At the DFT-r2SCAN level, monoclinic Al₅Cu₂Ir₂Ni (Cm, monoclinic) (-3% isotropic strain within the (010) plane) shows a maximum distance from Cu to its first-shell neighbors of 2.752 angstrom and an ε⊥ (normal to the (010) plane) of 1.697 %. According to DFT-r2SCAN, orthorhombic CoCu₂I₄ (Fmm2, orthorhombic) has a maximum distance from Cu to its first-shell neighbors of 2.608 angstrom. At the DFT-r2SCAN level, Cu5Ge (C2/m) (-2.4% biaxial strain in the (100) plane) shows a maximum distance from Cu to its first-shell neighbors of 2.630 angstrom and an ε⊥ (normal to the (100) plane) of 2.482 %. At the DFT-HSE06 level, triclinic CuInSe₃SnTe (P1, triclinic) (-2.4% uniaxial deformation along [010]) shows a maximum distance from Cu to its first-shell neighbors of 2.608 angstrom and an avg. transverse strain εT of 0.717 %. At the DFT-r2SCAN level, CuMoO4-III (P-1) (+1% biaxial strain in the (001) plane) shows a maximum distance from Cu to its first-shell neighbors of 1.981 angstrom and an ε⊥ (normal to the (001) plane) of -0.909 %. According to DFT-r2SCAN, monoclinic CuSb₃Sn₂ (Cm, monoclinic) (+1% isotropic strain within the (001) plane) has a maximum distance from Cu to its first-shell neighbors of 2.574 angstrom and an ε⊥ (normal to the (001) plane) of -0.615 %. According to DFT-PBEsol, monoclinic Al₃BaCu₆Eu₂ (C2/m, monoclinic) (+3.6% isotropic strain within the (010) plane) has a maximum distance from Cu to its first-shell neighbors of 2.737 angstrom and an ε⊥ (normal to the (010) plane) of -1.885 %. At the DFT-HSE06 level, wurtzite-derived beta-CuGaO₂ (-0.8% isotropic strain within the (010) plane) shows a maximum distance from Cu to its first-shell neighbors of 2.314 angstrom and an ε⊥ (normal to the (010) plane) of 1.081 %. At the HSE06+D3 level, triclinic As₂CuO₆ (P1̄, triclinic) (-2.4% uniaxial deformation along [010]) shows a maximum distance from Cu to its first-shell neighbors of 2.003 angstrom and an avg. transverse strain εT of 0.638 %. At the DFT-r2SCAN level, YSc3Pd8Cu4 (Immm) shows a maximum distance from Cu to its first-shell neighbors of 2.951 angstrom. According to DFT-r2SCAN, orthorhombic CuSe₂Sr (Cmcm, orthorhombic) (-1.2% isotropic strain within the (001) plane) has a maximum distance from Cu to its first-shell neighbors of 2.451 angstrom and an ε⊥ (normal to the (001) plane) of 0.560 %. According to DFT-r2SCAN, orthorhombic AgAu₇CuSn₃ (Imm2, orthorhombic) (-1.2% uniaxial deformation along [010]) has a maximum distance from Cu to its first-shell neighbors of 2.970 angstrom and an avg. transverse strain εT of 0.521 %. According to DFT-r2SCAN, monoclinic CuO₈V₃ (C2/m, monoclinic) (-1% isotropic strain within the (010) plane) has a maximum distance from Cu to its first-shell neighbors of 1.879 angstrom and an ε⊥ (normal to the (010) plane) of 0.807 %. According to DFT-r2SCAN, orthorhombic CaCu₂O₃ (Pmmn, orthorhombic) (+1.5% uniaxial deformation along [100]) has a maximum distance from Cu to its first-shell neighbors of 2.070 angstrom and an avg. transverse strain εT of -0.558 %. At the DFT-r2SCAN level, orthorhombic AgCu₃Sr₄ (Pmm2, orthorhombic) (+0.5% uniaxial deformation along [100]) shows a maximum distance from Cu to its first-shell neighbors of 2.671 angstrom and an avg. transverse strain εT of -0.189 %. According to DFT-r2SCAN, monoclinic Al₂BCu₄InS₈ (C2, monoclinic) (+1% isotropic strain within the (001) plane) has a maximum distance from Cu to its first-shell neighbors of 2.404 angstrom and an ε⊥ (normal to the (001) plane) of -0.790 %.